{"formula": "Sc2ZrSnC", "sg": "P4/mmm", "xc": "r2SCAN", "C11 [GPa]": 240, "C12 [GPa]": 50.7, "C13 [GPa]": 54.9, "C33 [GPa]": 277, "C44 [GPa]": 76.7, "C66 [GPa]": 83.4}
{"formula": "SrTaF7", "sg": "P21/m", "xc": "r2SCAN", "C44 [GPa]": 32.8, "C55 [GPa]": 39.1, "C66 [GPa]": 28.4, "C15 [GPa]": -5.4, "C25 [GPa]": -0.8, "C35 [GPa]": 12.9}
{"formula": "MnSnTe2", "sg": "R-3m", "xc": "r²SCAN+rVV10", "C11 [GPa]": 81.5, "C12 [GPa]": 28.5, "C13 [GPa]": 38.5, "C33 [GPa]": 80.2, "C44 [GPa]": 35.7, "C14 [GPa]": 11.2}
{"formula": "CuAlSnSe4", "sg": "I-4", "xc": "r²SCAN+rVV10", "C16 [GPa]": 0.6}
{"formula": "Co2Ir", "sg": "C2/m", "xc": "r2SCAN", "C44 [GPa]": 154, "C55 [GPa]": 93.9, "C66 [GPa]": 147, "C15 [GPa]": 38.4, "C25 [GPa]": -8.7, "C35 [GPa]": -42.0}
{"formula": "LaNbO3(TeO3)", "sg": "P-1", "xc": "r2SCAN", "C44 [GPa]": 38.4, "C55 [GPa]": 34.0, "C66 [GPa]": 38.5, "C14 [GPa]": 5.7, "C15 [GPa]": 2.7, "C16 [GPa]": -7.5}
{"formula": "SrCaSn", "sg": "Pnma", "xc": "r2SCAN", "C44 [GPa]": 25.7, "C55 [GPa]": 20.2, "C66 [GPa]": 27.5}
{"formula": "SrCa2LaSe4", "sg": "P2/m", "xc": "r²SCAN+rVV10", "C44 [GPa]": 48.0, "C55 [GPa]": 46.4, "C66 [GPa]": 36.9, "C15 [GPa]": -15.2, "C25 [GPa]": 16.6, "C35 [GPa]": 0.2}
{"formula": "SrRuIrP2", "sg": "I-4m2", "xc": "r2SCAN", "C11 [GPa]": 256, "C12 [GPa]": 103, "C13 [GPa]": 52.4, "C33 [GPa]": 114, "C44 [GPa]": 17.3, "C66 [GPa]": 131}
{"formula": "olivine Lu2ZnS4", "xc": "r2SCAN", "C11 [GPa]": 112, "C12 [GPa]": 50.1, "C13 [GPa]": 52.6, "C22 [GPa]": 117, "C23 [GPa]": 51.2, "C33 [GPa]": 134}
{"formula": "La2MgMnO6", "sg": "C2/m", "xc": "r²SCAN+U", "C46 [GPa]": -35.2}
{"formula": "MnCoGe4", "sg": "I4/m", "xc": "r2SCAN", "C16 [GPa]": 5.5}